[PBEsol] HfTi4C2N3 (R3m), Zr substituting for Ti (site 3 of 4), 1 in 16: density of states within about 0.4 eV of the Fermi energy = 0.325 states/eV per atom
[PBEsol] CoTa (P6₃/mmc): density of states within about 0.4 eV of the Fermi energy = 1.155 states/eV per atom
[BEEF-vdW] AlCu₅Ag₆ (Amm2), neutral Bᵢ, calculated in a cell of 36 atoms: density of states within about 0.4 eV of the Fermi energy = 0.299 states/eV per atom
[PBEsol] Nb₂Ba₃NaO₉ (P3̄m1), neutral V_{O} (next to 2 Nb), calculated in a cell of 30 atoms: density of states within about 0.4 eV of the Fermi energy = 0.000 states/eV per atom
[SCAN] RhTi₂ (I4/mmm): density of states within about 0.4 eV of the Fermi energy = 0.569 states/eV per atom
[BEEF-vdW] Bi2Te3-type indium(III) telluride, Ga_{In}, 1 in every 14 substituted: density of states within about 0.4 eV of the Fermi energy = 0.378 states/eV per atom
[mBEEF] NiAs-type CuSn, Ni_{Sn}, 1 in every 16 substituted: density of states within about 0.4 eV of the Fermi energy = 0.371 states/eV per atom
[TM] Ga₆Ni₄Ba (P6̄m2), neutral Hᵢ, calculated in a cell of 33 atoms: density of states within about 0.4 eV of the Fermi energy = 0.408 states/eV per atom
[PBEsol] Rb4PtAs2 (R-3m), Te substituting for As, 1 in 8: density of states within about 0.4 eV of the Fermi energy = 0.667 states/eV per atom
[rev-vdW-DF2] ordered Ni₅SiSe₁.₅S₀.₅ (Amm2): density of states within about 0.4 eV of the Fermi energy = 0.582 states/eV per atom, Ni₅SiSe₂–Ni₅SiS₂ mixing energy (I4/mmm endmembers as reference) = -0.481 meV per atom
[r2SCAN] WC-type zirconium monotelluride, Sr_{Zr}, 1 in every 18 substituted: density of states within about 0.4 eV of the Fermi energy = 0.398 states/eV per atom
[rVV10] MoTiW₂S₈ (Pmm2), O_{S} (next to 2 Mo and 1 W), 1 in every 32 substituted: density of states within about 0.4 eV of the Fermi energy = 0.298 states/eV per atom
[HSE06] InNi₂La (P6₃/mmc): density of states within about 0.4 eV of the Fermi energy = 0.555 states/eV per atom
[HSE06+D3(BJ)] PtSeTe (P3m1): density of states within about 0.4 eV of the Fermi energy = 0.269 states/eV per atom
[r2SCAN] PdNb₅Se₈ (P1), pair in the close arrangement: density of states within about 0.4 eV of the Fermi energy = 0.459 states/eV per atom, energy of the pair relative to the two isolated defects = 0.280 eV
[PBEsol] ZnHf₄N₂ (P2₁/m), neutral Hᵢ, calculated in a cell of 28 atoms: density of states within about 0.4 eV of the Fermi energy = 0.312 states/eV per atom